Computed values

According to r²SCAN+rVV10 with HSE06 band edges, BaSe<sub>3</sub> (001) [P-42<sub>1</sub>m] with a TiSi<sub>2</sub> (010) [Cmcm] overlayer (remark: this method failed a lab check: a barrier's change between two metals on one substrate) has a φ<sub>Bn</sub> of 0.303 eV and a φ<sub>Bp</sub> of 1.55 eV.
At the r²SCAN+rVV10 with HSE06 band edges level, NaErS<sub>2</sub> (10-14) [R-3m] with a Pt (100) [Fm-3m] overlayer (remark: this method failed a lab check: a barrier's change between two metals on one substrate; 4f levels left out) shows a φ<sub>Bn</sub> of 1.28 eV and a φ<sub>Bp</sub> of 1.85 eV.
At the r²SCAN+rVV10 with HSE06 band edges level, Im-3m Ta(110) on P63mc CuI(10-10) (remark: this method failed a lab check: a barrier's change between two metals on one substrate) shows a φ<sub>Bn</sub> of 2.07 eV and a φ<sub>Bp</sub> of 0.521 eV.
At the r²SCAN+rVV10 with HSE06 band edges level, Ga<sub>2</sub>AsP (001) [P-4m2] [zincblende (100)] with an Ac (100) [Fm-3m] overlayer, lattice match 3 (remark: this method failed a lab check: a barrier's change between two metals on one substrate) shows a φ<sub>Bn</sub> of 1.15 eV and a φ<sub>Bp</sub> of 0.605 eV.